DFT results

Ti-Ru-Al compound Ti5RuAl10 (P4mm) by r2SCAN meta-GGA → V/N 15.4 A^3/atom
MnFePd2 (Pmmm) by PET-OMat-S (machine-learned potential) → bulk modulus B 151 GPa
Pt4Si3Ge (Pm) by DFT (PBE) → formation energy -0.61 eV per atom
ZrTiGeSi3 (C2) by PET-OMat-S (machine-learned potential) (remark: without LO-TO splitting) → highest phonon wavenumber at q = 0 (without LO–TO splitting) 377 cm-1
calcium strontium tin oxide (CaSrSn2O6) (P4/mmm) by SevenNet-0 (machine-learned potential) → min. optical phonon freq. at Γ (imag. as negative) -121.8 cm-1
SnSiC2 (P3m1), P3m1 ordering, 38% unlike pairs by DFT (PBE) → V/N 13.4 A^3/atom
indium gallium selenide (InGaSe2), isolated sheet by PBE0@PBE → theoretical Eg^dir 3.050 eV
hafnium tungsten cobalt silicide (HfWCoSi2) (I-4m2) by r2SCAN+rVV10 → total magnetic moment per atom 0.39 μB/atom